| compound | system | functional | remark | energy of mixing from WTiTe4 and WTiSe4 as such sheets [meV/atom] |
|---|---|---|---|---|
| TiWTe2Se2 | 2D form | DFT-LDA | doubtful: it includes the strain energy of another functional's geometry | -15.40 |
| TiWTeSe3 | 2D form | MACE-MPA-0 (machine-learned potential) | - | -16.14 |